- GaN(10-10) (clean surface), surface N atom (bonded to H and 3 Ga; level with the adsorbate-free surface's top heavy atom) beside reacted EtOH (split into C2H5O (on Ga) and H (on N)), adsorption density 1.01 nm⁻²: HSE06 ΔSCF on r2SCAN+rVV10 geometries (remark: its lab check passed, but had no case like this; other products may be lower) N 1s core ionization energy (relative to the vacuum level of the surface with no adsorbate, calibrated using one experimental peak) 402.58 eV, N 1s relative binding energy (substrate line set to zero) 0.79 eV
- Ru(0001), with a quarter layer of O in hcp hollows (2×2), N atom (in C4H12N2Si; bonded to 2 C and Si) of reacted SiH2(NMe2)2 (split into C4H12N2Si (on O and Ru) and 2 × H (on Ru)), coverage 0.99 per nm²: RPBE ΔSCF on r2SCAN+rVV10 geometries (remark: its lab check passed, but had no case like this; other products may be lower) binding energy of the N 1s photoemission line (zero at the Fermi level, calibrated using one measured line) 398.10 eV
- H/Si(111) (1 ML, one H on each top Si), N atom (in C9H24HfN3; bonded to 2 C and Hf; one of 3 alike) of the adsorbed product of the step Si-H* + Hf(NEtMe)4 → Si-Hf(NEtMe)3* + HNEtMe, adsorption density 0.87 nm⁻²: HSE06 ΔSCF on r2SCAN+rVV10 geometries (remark: its lab check passed, but had no case like this; the product may have lower forms) N 1s core ionization energy (relative to the vacuum level of the surface with no adsorbate, calibrated using one experimental peak) 402.98 eV
- hydroxylated (-111) surface of monoclinic HfO₂ with 2.3 terminal and 2.3 bridging OH groups per nm², N atom (in C8H25N4Sn; bonded to 2 C and Sn) of reacted Sn(NMe2)4 (turned into C8H25N4Sn (with H from the slab, on Hf and O)), adsorption density 0.76 nm⁻²: PBEsol ΔSCF on r2SCAN+rVV10 geometries (remark: its lab check passed, but had no case like this; other products may be lower) N 1s core ionization energy (relative to the vacuum level of the surface with no adsorbate, calibrated using one experimental peak) 403.24 eV
- clean (111) surface of rhodium, N atom (bonded to 3 F, and to Rh of the surface) of intact adsorbed NF3, adsorption density 1.01 nm⁻²: r2SCAN ΔSCF on r2SCAN+rVV10 geometries (remark: its lab check passed, but had no case like this; at best metastable, as a reacted form is lower) binding energy of the N 1s photoemission line (zero at the Fermi level, calibrated using one measured line) 404.71 eV
- AlN(0001) with 75% NH₂ and 25% NH₃ on the top-layer Al sites, surface N atom (bonded to 2 H and Al, and to Hf of the adsorbate; donating 2 H bonds to N; 0.1 Å below the adsorbate-free surface's top heavy atom; one of 3 alike) beside intact adsorbed HfCl4, adsorption density 1.00 nm⁻²: PBEsol ΔSCF on r2SCAN+rVV10 geometries (remark: its lab check passed, but had no case like this; the slab has an unscreened polarization field; the slab's own field lowers the top's lines by roughly 0.55 eV against the substrate's) N 1s core ionization energy (relative to the vacuum level of the surface with no adsorbate, calibrated using one experimental peak) 401.83 eV, N 1s relative binding energy (substrate line set to zero) 0.99 eV
- amorphous InGaZnO₄ surface with OH at an areal density of 6.9 nm⁻², N atom (bonded to 2 H and N; accepting an H bond from O) of intact adsorbed N2H4, adsorption density 0.86 nm⁻²: PBEsol ΔSCF on r2SCAN+rVV10 geometries (remark: its lab check passed, but had no case like this; one small patch, and a learned potential made the glass; the surface is metastable, as it has a lower form) N 1s core ionization energy (relative to the vacuum level of the surface with no adsorbate, calibrated using one experimental peak) 404.73 eV
- hydroxylated α-Al₂O₃(0001) (15.3 bridging OH/nm²), N atom (bonded to H, and to O of the surface; accepting 2 H bonds from O) of intact adsorbed NH, adsorption density 0.73 nm⁻²: HSE06 ΔSCF on r2SCAN+rVV10 geometries (remark: at best metastable, as a reacted form is lower; less sure, as electrons probably drifted into a level that the hole pulls down) N 1s core ionization energy (relative to the vacuum level of the surface with no adsorbate, calibrated using one experimental peak) 402.29 eV